Simulation summary

GGA-PBE run on Sn₂GeSeTe₂ (P3m1, #156), indium-on-tin substitution (In(Sn)) (6-fold site), In doping level: 25% finished: a-axis length = 4.306 Å, lattice parameter c = 10.94 Å, average distance from the impurity site to the 6 nearest atoms = 3.176 Å, volumetric strain based on volume per atom = -2.065 %
GGA-PBEsol run on InGaAlAs₃ (Imm2, #44) finished: a-axis length = 4.100 Å, lattice parameter b = 4.107 Å, lattice parameter c = 17.46 Å, ρ_calc = 4.927 g/cm³, mean nearest-neighbour (NN) spacing = 2.491 Å, average bond length from As to its 4 closest atoms = 2.517 Å
GGA-PBEsol run on Ru₅Cu₂Al₇ (P4/mmm, #123), germanium-on-aluminum substitution (Ge(Al)) (site 2 of 4), Ge doping level: 7.14% finished: a-axis length = 3.027 Å, lattice parameter c = 20.08 Å, average distance from the impurity site to the 14 nearest atoms = 2.737 Å, volumetric strain based on volume per atom = 0.232 %
GGA-PBE run on 4H-carborundum (P6₃mc, #186), boron-on-carbon substitution (B(C)) (site 2 of 2), doped at 1 in 16, biaxially strained by -1% in the (0001) plane finished: a-axis length = 3.063 Å, lattice parameter c = 10.24 Å, average distance from the impurity site to the 4 nearest atoms = 1.940 Å, volumetric strain based on volume per atom = 0.905 %
GGA-PBEsol run on ordered Cs₀.₅K₀.₅H (R-3m, #166), barium-on-cesium substitution (Ba(Cs)), 1 of 7 replaced finished: a-axis length = 4.163 Å, lattice parameter c = 20.56 Å, average distance from the impurity site to the 6 nearest atoms = 2.732 Å, volumetric strain based on volume per atom = -1.504 %
GGA-PBE run on HfZrSi2O8 (C222) finished: a-axis length = 5.307 Å, lattice parameter b = 9.904 Å, lattice parameter c = 5.307 Å, ρ_calc = 5.404 g/cm³, mean nearest-neighbour (NN) spacing = 1.844 Å, average bond length from Si to its 6 closest atoms = 1.850 Å
GGA-PBEsol run on Ta₃WC₂ (P3m1, #156) finished: a-axis length = 3.086 Å, lattice parameter c = 9.667 Å
GGA-PBE run on GaAl₂Sb₂As (P3m1, #156), tellurium-on-antimony substitution (Te(Sb)) (next to 1 Al and 3 Ga), 1 of 8 replaced finished: a-axis length = 4.312 Å, lattice parameter c = 10.51 Å, average distance from the impurity site to the 4 nearest atoms = 2.765 Å, volumetric strain based on volume per atom = 1.276 %